First-principles data

When Ga<sub>2</sub>AgPd<sub>6</sub> (space group Fmmm) is calculated with DFT-r2SCAN, the bulk modulus is 161 GPa.
When a neutral Ge-on-Se antisite in Ge2SeTe (space group R3m) (28-atom cell, from the pure elements) is calculated with optB88-vdW (remark: doubtful: it includes the strain energy of another functional's geometry), the defect formation energy is 1.8 eV.
When the (100) surface plane of ordered Ba<sub>0.5</sub>Ca<sub>0.5</sub> (space group P4/nmm) (7.0 Å film) is calculated with HSE12s, the density of states within about 0.2 eV of the Fermi level is 1.145 states/eV per atom.
When the (100) surface of Ta2Ru5As (space group Pbam) (8.1 Å film) is calculated with DFT-PBEsol, the surface energy is 2.9 J/m².
We ran DFT-r2SCAN on a neutral Va<sub>Zr</sub> center in Rh<sub>6</sub>NbZr (space group P6<sub>3</sub>/mmc) (48-atom cell) and found that its density of states within about 0.4 eV of the Fermi level is 0.862 states/eV per atom.
When a H<sub>O</sub> center (site 3 of 3) in thortveitite (scandium disilicate) (space group C2/m) (1 in 21) is calculated with DFT-PBEsol, the substitution energy is 6.5 eV.
We ran r2SCAN+D3(BJ) on Ga4Al4TeSe3S4 (space group P3m1) and found that its hole mass (harmonic mean over directions) is 0.514 m_e and its energy of mixing from GaAlTeS and GaAlSeS in the P3m1 structure is 1.339 meV/atom.
We ran PET-MAD-S 1.6 (machine-learned potential) on Ag<sub>2</sub>PdY<sub>3</sub> (space group P4/mmm) and found that its bulk modulus is 70 GPa.